First-principles data

[DFT (r2SCAN)] HfPt5Au2 (I4/mmm): real part ε1 of the complex permittivity for 633 nm light = 2.0, imaginary relative permittivity (2nk) at 633 nm = 31
[DFT (r2SCAN)] Na2NiRh2Se6 (C2/m): effective hole mass along a direction 3° from the a axis = 2.7 m0, b-axis hole mass mh,b = 3.4 m0, hole effective mass at 3° from the c* axis = 13 m0
[r2SCAN+rVV10] Bi₆SnTe₁₀ (R3̄m): EFG Vzz (Sn) = 0.62 ×10²¹ V/m², tin electric field gradient (EFG) asymmetry parameter = 0.00
[r2SCAN+U] NaTlUF6 (P-31c): electron density-of-states effective mass = 35 m0, Nc at 300 K = 5.3e+21 cm^-3, CB1–CB2 separation within the CBM spin channel = 0.00 eV, E_CBM(opposite spin) − E_CBM = 0.59 eV, density of states effective mass of holes = 25 m0, effective valence band density of states (300 K) = 3.2e+21 cm^-3
[hybrid DFT (HSE06)] C19H15NO3S (P-1): theoretical VBM–CBM gap = 2.4 eV
[DFT (r2SCAN)] Ca₃ScIn₄ (P4/mmm): EFG Vzz (Sc) = 1.69 ×10²¹ V/m², scandium electric field gradient (EFG) asymmetry parameter = 0.00, magnitude of the Sc quadrupole coupling constant = 8.98 MHz, position of the highest-frequency peak in the scandium NQR spectrum = 1.92 MHz
[r2SCAN+U+rVV10] CuUCl₆ (C2/m): m(Cu) = -0.04 Bohr magnetons, m(U) = 1.12 Bohr magnetons
[DFT (r2SCAN)] Sc₂Zr₂Rh₃ (R3̄m): theoretical VBM–CBM gap = 0.0 eV
[DFT (r2SCAN)] ZrNbW (Imma): unscreened Drude ħω_p = 4.49 eV, smallest principal Drude plasma energy ħω_p = 4.30 eV, lowest plasmon energy = 9.94 eV, absorptance averaged over the solar spectrum in the opaque limit = 37 %, visible light transmittance of a 10 nm film = 12 %, spectral extent of optical hyperbolicity = 0.00 eV
[DFT (r2SCAN)] KRa2ReO6 (P21/c): formation energy from the elements = -2.4 eV/atom
[DFT (r2SCAN)] KCu(CO₃)F (Pmc2₁): me* = 5.90 m0
[DFT (r2SCAN)] Tl₂Ni₃PtSe₆ (P3̄m1): electron density-of-states effective mass = 0.76 m0, Nc at 300 K = 1.7e+19 cm^-3, energy separation to the next conduction band = 0.89 eV, mh* = 0.61 m0, density of states effective mass of holes = 2.2 m0, effective valence band density of states (300 K) = 8.1e+19 cm^-3
[DFT (r2SCAN)] La₂Cu₂Ge₃ (Cmcm): interband contribution to ε2 at 0.5 eV = 43, interband contribution to ε2 at 0.75 eV = 29, interband contribution to ε2 at 1 eV = 20, interband contribution to ε2 at 1.25 eV = 20, interband contribution to ε2 at 1.5 eV = 21, interband contribution to ε2 at 2 eV = 24
[r2SCAN+U] Ba2ScMoO6 (I4/mmm): C11 = 287 GPa, C12 = 93.6 GPa, C13 = 90.0 GPa, C33 = 304 GPa, C44 = 75.1 GPa, C66 = 100 GPa
[r2SCAN+rVV10] RbCuICl₆ (C2): E(VB) − E(VB−1) in the spin channel of the valence-band maximum = 0.27 eV
[DFT (r2SCAN)] LiAg₃HfS₄ (P4̄3m): formation energy from the elements = -0.8 eV/atom